Computed values

Ga2O3 in the amorphous phase, Ga atom (bonded to 4 O at 1.85 to 1.89 Å), quenched sample no. 5, free of defects by HSE06 on r²SCAN geometries (remark: such values missed their lab check; a learned potential made the glass; the sign means little, as η is near 1) → NQCC C_Q for Ga-71 17.9 MHz
amorphous ZrO2 on amorphous Al2O3, Al atom (bonded to 5 O at 1.83 to 2.03 Å; 1.8 Å from the defect's centre; 1.7 Å into the amorphous Al2O3 from the interface) at an O vacancy (charge +2; 0.1 Å into the amorphous Al2O3 from the interface) in a stack by HSE06 ΔSCF (remark: atoms' shifts narrowly missed their lab check; one small model of the interface; includes a wider rearrangement of the stack; atoms move off their sites; the defect has rebonded away from its first site; the frozen core made Al's shifts 12% off in test molecules) → XPS binding-energy shift of Al 2p from the same atom's defect-free value 0.69 eV
near-interface indium vacancy in a-HfO2/a-In2O3, 3.0 angstroms inside the In2O3 (amorphous) from interface 1 by HSE (remark: one site in one model; the glass itself may hold the carrier; includes a wider rearrangement of the stack; this method missed its lab check) → +3/+1 CTL referenced to the VBM of amorphous In2O3 0.92 eV, +1/-1 CTL referenced to the VBM of amorphous In2O3 1.51 eV
GaN(10-10) with every surface Ga capped by one NH2 and every surface N by one H, reaction N-Ga(NMe2)2* + NH3 → N-Ga(NH2)(NMe2)* + HNMe2 (co-reactant's ligand exchange; following N-H* + Ga(NMe2)3 → N-Ga(NMe2)2* + HNMe2; the grafted Ga is bonded to one NH and one NH2 of the surface), lateral cell size 0.99 nm² by transition-state theory on r²SCAN+rVV10 (remark: this method missed its lab check on barriers; a higher saddle may lie on the way; the products lie above the transition state) → base-10 logarithm of the forward reaction rate (s⁻¹ per vacant site) for the gaseous reactant at 1 Torr and 100 °C 1.1, base-10 logarithm of the forward reaction rate (s⁻¹ per vacant site) for the gaseous reactant at 1 Torr and 200 °C 1.3, base-10 logarithm of the forward reaction rate (s⁻¹ per vacant site) for the gaseous reactant at 1 Torr and 300 °C 1.4, base-10 logarithm of the forward reaction rate (s⁻¹ per vacant site) for the gaseous reactant at 1 Torr and 400 °C 1.6, log10(k/s⁻¹) from the adsorbed state at 100 °C 2.9, log10(k/s⁻¹) from the adsorbed state at 200 °C 4.9
alpha-quartz GeO2 (P3121), Hf on Ge's site next to Si on Ge's site, charge 0, C1 symmetry, local vibrational mode: the 6th highest of 9, in a phonon gap by r²SCAN (remark: its lab check passed, but had no case like this) → harmonic wavenumber 667 cm^-1, harmonic LVM frequency ω with ³⁰Si instead of ²⁸Si as the defect Si atom 660 cm^-1
m-HfO2, lutetium on the hafnium site adjacent to tantalum on the hafnium site, charge -1, spin 1/2, about C1 symmetry, nucleus: O with 3 Hf at 2.11 to 2.27 Å and 1 Ta at 2.20 Å, 2.2 Å from the atom with the most spin by PBEsol on HSE06 geometries (remark: the sign means little, as η is near 1) → ¹⁷O NQCC 0.99 MHz
reaction SiH3Cl* → SiH3* + Cl* on Si-terminated MnP-type RhSi(011) (axes b < a < c) precovered with 4.4 CH2CHCH2 per nm², lateral cell area: 1.58 nm² by rev-vdW-DF2 (remark: not checked against measurements; an adsorbed state may be short-lived; the layer rearranges into a higher form than its reference, and a lower one may exist) → surface reaction energy ΔE, each adsorbate in its own cell -0.31 eV
rocksalt MgO with 2 Ti_Mg and 4 Li_Mg per 16 f.u., most favorable arrangement found, cell and ions relaxed, space group C2/m, referred to pseudo-cubic axes a ≤ b ≤ c by LDA (remark: the same calculation in r2SCAN+rVV10 missed its lab check) → soft-mode frequency (E ∥ a) 259 cm^-1, soft-mode wavenumber along b 259 cm^-1, frequency of the c-polarised soft phonon 199 cm^-1, soft-mode dielectric strength normalised to the sum over all polar phonons (E ∥ a) 0.10, soft-mode dielectric strength normalised to the sum over all polar phonons (E ∥ b) 0.10, soft-mode dielectric strength normalised to the sum over all polar phonons (E ∥ c) 0.20
YAG (Y3Al5O12) (Ia-3d), Se on O's site by r²SCAN → Bader charge of the Se atom in charge state +6 1.93 e, Bader charge of the Se atom in charge state +4 0.86 e, Bader charge of the Se atom in charge state +2 -0.37 e, Bader charge of the Se atom in charge state +1 -0.95 e, Bader charge of the Se atom in charge state 0 -1.43 e
bixbyite In2O3, fluorine on the oxygen site adjacent to an indium vacancy, In site type: 6 × O at mean 2.19 Å, spin polarization 1 μB at q = +1 and 0 μB at q = 0 by HSE (remark: one charge is never the lowest (negative U); a lower electronic state was found; such energies were too low in their lab check) → vertical electron photoionization energy of the defect in charge state 0 2.14 eV
homogeneous gas reaction in which GeCl4 and Ga(CH3)3 swap ligands to yield GeCl3CH3 and Ga(CH3)2Cl by transition-state theory with Eckart tunneling on PW6B95-D3(BJ)//ωB97X-D3(BJ) (remark: not checked against measurements) → base-10 logarithm of the limiting high-pressure rate constant k∞ in cm³ molecule⁻¹ s⁻¹ at 100 °C -25.6, base-10 logarithm of the limiting high-pressure rate constant k∞ in cm³ molecule⁻¹ s⁻¹ at 200 °C -23.4, base-10 logarithm of the limiting high-pressure rate constant k∞ in cm³ molecule⁻¹ s⁻¹ at 300 °C -21.9, base-10 logarithm of the limiting high-pressure rate constant k∞ in cm³ molecule⁻¹ s⁻¹ at 400 °C -20.8
As1 Ga1 (F-43m), substitutional O on the As site at the As core of the undissociated 60° dislocation, Burgers vector 1/2⟨110⟩, line along ⟨110⟩, glide plane (111), core structure: glide set, with a 5/7 ring and a single period, one defect per 16.0 Å of line by HSE06 on r²SCAN geometries (remark: the same calculation in r2SCAN missed its lab check in Si; the core shifts or is rebuilt, so it depends on the defects' spacing; includes the potential of a charged line, which depends on the cell) → defect–dislocation interaction energy, attraction counted as positive, Fermi energy 0.17 eV above the valence band edge 1.86 eV, defect–dislocation interaction energy, attraction counted as positive, Fermi energy 1.08 eV above the valence band edge 2.06 eV
the aqueous cleavage of the Zr-N bond of Zr(OH)3-NHZr(OH)3 (a cluster model of the oxidised surface of a nitride of Zr) by water, 3 further explicit waters, in pure water, hydrolysis by ωB97M-V/SMD//B3LYP-D4 (remark: this method missed its lab check; rough, as its top isn't a saddle; the metal has fewer neighbors than in many solids, so may react far more easily than its film; the metal may hold too few waters; ωB97M-V's barriers on metals are below measured ones; forms with a further bridge, which can be much lower, were left out) → Gibbs free energy of activation ΔG‡ at 25 °C for the greatest climb from the reactants or any previously reached minimum 54.2 kJ/mol, base-10 logarithm of the per-bond Eyring rate (s⁻¹) in neat water at 25 °C 3.3
the Mo vacancy on Si-terminated C11b MoSi2(112), top atoms shifted to the lowest form found in the cut's own cell by RPBE (remark: not checked against measurements; its lowest form is Si vacancy plus Mo vacancy plus Si adatom; a lower form of the defect may exist; may depend on the cell's size; this form of the face wouldn't be stable in equilibrium; may not be converged with the cell's size) → effective formation energy (stoichiometric bulk reference, 300 °C) 1.23 eV
Nb-for-Ti substitution in amorphous Ti35Al15N50, site-averaged by PBEsol on r²SCAN geometries (remark: not checked against measurements; a learned potential made the glass; sites were chosen for an easy hop of the host's atom) → impurity–vacancy binding energy with a neighboring V_Ti (positive values mean attraction) 0.13 eV, ΔE‡ for the hop into a neighboring Ti vacancy 0.67 eV, ΔEa vs Ti self-diffusion, vacancy hop (barrier difference − binding) 0.02 eV
Mg on Ga's site near the interface of Si3N4 on the polar faces of Al0.25Ga0.75N, 3.1 Å into the Al0.25Ga0.75N from interface 1, the metal face, (0001), of Al0.25Ga0.75N against Si3N4 by HISS (remark: one site in one model; shallow levels aren't counted) → equilibrium defect charge state across the full band gap of Al0.25Ga0.75N -1 e